In<sub>2</sub>Te<sub>5</sub> (diindium pentatelluride) [I4/m] was studied in DFT-PBEsol (remark: doubtful: the k-points may have missed a band edge, or a crossing of bands), where its computed band gap equals 0.77 eV.
Within revPBE, HfO<sub>6</sub>Ti<sub>2</sub> [I4/mmm] (on the lattice of HfZr2O6) is found to have a computed band gap of 1.20 eV.
Fe<sub>3</sub>Ni<sub>5</sub>Zn<sub>2</sub> [P4/mmm] was studied in DFT-PBEsol, where its computed band gap equals 0.00 eV.
ordered Ga<sub>0.6</sub>Al<sub>0.4</sub>P [Imm2] was studied in rSCAN, where its computed band gap equals 1.90 eV.